First-principles data

MnVO<sub>3</sub> (Cc, #9) / r2SCAN meta-GGA / magnetic moment per atom 0.0 μB per atom
Ag<sub>3</sub>TeI (R3, #146) / r2SCAN meta-GGA / magnetic moment per atom 0.0 μB per atom